{"formula": "ZnBeO2", "sg": "Pna21", "case": "carriers: electrons", "xc": "a model fitted to full electron-phonon transport (PBEsol, on bands fitted to HSE06's)", "peak directionally averaged thermoelectric power factor for electrons, predicted by a model fit to full matrix elements [μW/(cm K²)]": 5.1}
{"formula": "CuPt-ordered Ga₂AsP", "xc": "a model fitted to full electron-phonon transport (PBEsol, on bands fitted to HSE06's)", "remark": "not converged", "peak directionally averaged thermoelectric power factor for electrons, predicted by a model fit to full matrix elements [μW/(cm K²)]": 16}
{"formula": "defect chalcopyrite mercury selenogallate", "sg": "I4̄, No. 82", "xc": "a model fitted to full electron-phonon transport (PBEsol, on bands fitted to HSE06's)", "peak directionally averaged thermoelectric power factor for electrons, predicted by a model fit to full matrix elements [μW/(cm K²)]": 6.0}
{"formula": "tetragonal barium zirconium nitride (BaZrN₂)", "sg": "P4/nmm, No. 129", "xc": "a model fitted to full electron-phonon transport (PBEsol, on bands fitted to HSE06's)", "peak directionally averaged thermoelectric power factor for electrons, predicted by a model fit to full matrix elements [μW/(cm K²)]": 6.9}
{"formula": "TbBiSe3", "sg": "R3m", "xc": "a model fitted to full electron-phonon transport (PBEsol, on bands fitted to HSE06's)", "peak directionally averaged thermoelectric power factor for electrons, predicted by a model fit to full matrix elements [μW/(cm K²)]": 4.2}
{"formula": "Li2SrSnTe4", "sg": "I-42m", "xc": "a model fitted to full electron-phonon transport (PBEsol, on bands fitted to HSE06's, with spin-orbit coupling)", "peak directionally averaged thermoelectric power factor for electrons, predicted by a model fit to full matrix elements [μW/(cm K²)]": 4.1}
{"formula": "Zn2GeSiAs4", "sg": "I-4", "case": "carriers: electrons", "xc": "a model fitted to full electron-phonon transport (PBEsol, on bands fitted to HSE06's, with spin-orbit coupling)", "peak directionally averaged thermoelectric power factor for electrons, predicted by a model fit to full matrix elements [μW/(cm K²)]": 38}
{"formula": "trigonal calcium magnesium antimonide (CaMg₂Sb₂)", "sg": "P3̄m1, No. 164", "xc": "a model fitted to full electron-phonon transport (PBEsol, on bands fitted to HSE06's)", "peak directionally averaged thermoelectric power factor for electrons, predicted by a model fit to full matrix elements [μW/(cm K²)]": 18}
{"formula": "delafossite silver aluminium oxide", "sg": "R3̄m, No. 166", "xc": "a model fitted to full electron-phonon transport (PBEsol, on bands fitted to HSE06's)", "peak directionally averaged thermoelectric power factor for electrons, predicted by a model fit to full matrix elements [μW/(cm K²)]": 8.4}
{"formula": "monoclinic Ga2S3", "sg": "Cc", "xc": "a model fitted to full electron-phonon transport (PBEsol, on bands fitted to HSE06's)", "peak directionally averaged thermoelectric power factor for electrons, predicted by a model fit to full matrix elements [μW/(cm K²)]": 3.6}